Computed values

formula, space group, theory, magnetic moment [μB/atom]
β-Zn2V2O7, C2/m, r²SCAN, 0.0
GaIrNiLaGe, No. 129, LDA, 0.0
tungsten sulfoselenide, No. 12, r2SCAN+rVV10, 0.0
WTi7Lu15LiO40, No. 1, r²SCAN, 0.0